Simulation summary

Al₄CuCo₃ [#123] | DFT (PBEsol) (remark: without LO-TO splitting) | ω_max(Γ) 405 cm⁻¹
Ga₄Ta₂Zr [#139] | r2SCAN meta-GGA | electrical resistivity at 300 K 39.3 μΩ-cm
Ag₈AuCu₃ [#12] | r²SCAN+D3(BJ)+SOC (remark: doubtful: the cell and its end members may not have kept one structure) | mixing enthalpy with respect to Immm AuAg₂ and Immm CuAg₂ 21.69 meV atom⁻¹
AuLiCs₂F₆ [#139], sheared by +4.5% between the [110] and [001] axes | MACE-MPA-0 (machine-learned potential) | total energy per atom referenced to zero strain 1.387 meV atom⁻¹ | τ 0.514 GPa
Mg₆Ni₃RhCo₂ [#71], -1% (001) biaxial strain | HSE06 hybrid DFT | average DOS within approximately ±0.4 eV of the Fermi level 0.358 states/eV per atom | total energy per atom referenced to zero strain 1.724 meV atom⁻¹ | ⟨σ_∥⟩ (tension positive) -2.227 GPa
WTiB [#63] | PET-MAD-S 1.6 (machine-learned potential) | arithmetic mean of the Voigt and Reuss shear moduli 136.0 GPa | modulus of elasticity (Hill average) 333.3 GPa | Voigt-Reuss-Hill Poisson ratio ν_VRH 0.226 | longitudinal sound speed in the polycrystalline material 5.932 km s⁻¹ | v_t (polycrystal) 3.531 km s⁻¹ | Θ_D (elastic) 504.1 K
SnSiO4 [Cmmm], -1% uniaxial strain along [001] | DFT (PBEsol) | total energy per atom referenced to zero strain 1.231 meV atom⁻¹ | uniaxial stress (tension positive) -3.789 GPa
ordered Hf₀.₅Zr₀.₅As₀.₅P₀.₅ [#187] | r2SCAN meta-GGA | average DOS within approximately ±0.2 eV of the Fermi level 0.260 states/eV per atom
ordered Sc₀.₅Ga₀.₂₅Al₀.₂₅N [#123] | HSE06 hybrid DFT | volume per atom 10.2 Å3/atom
Y2InSbO7 [Ama2] | DFT (PBEsol) | incompressibility 163 GPa
ordered In₀.₂₅Ga₀.₅Al₀.₂₅P [#121] | r2SCAN meta-GGA | volume per atom 21.6 Å3/atom
Ca2Cu2AsSb [P-6m2] | DFT-LDA | single-crystal elastic constant C33 76.12 GPa | single-crystal elastic constant C44 36.39 GPa | Voigt-Reuss-Hill Poisson ratio ν_VRH 0.244 | longitudinal sound speed in the polycrystalline material 4.765 km s⁻¹ | v_t (polycrystal) 2.773 km s⁻¹ | Θ_D (elastic) 335.1 K
Li₄Cs₂Br₅Cl [#121], under 0.5 GPa | r²SCAN0 | computed E_g 7.03 eV
Cd3InGa2Sb3S3 [Cm] | DFT (PBEsol) | formation energy -0.35 eV atom⁻¹
LuLiOS [#129] | HSE06 hybrid DFT | computed min. direct gap 3.956 eV
ordered Sc₀.₅In₀.₂₅Al₀.₂₅N [#166] | rMS-RPBEl | formation energy -0.99 eV atom⁻¹